Calculated properties

## m-zirconia, complex of Ti incorporated on the Zr sublattice and La incorporated on the Zr sublattice, charge -2, spin 1/2, about C1 symmetry
PBEsol on HSE06 geometries results
total spin population on the La atoms: 0.00 electrons
total spin population on the O atoms: 0.12 electrons
total spin population on the Ti atoms: 0.76 electrons
total spin population on the Zr atoms: 0.12 electrons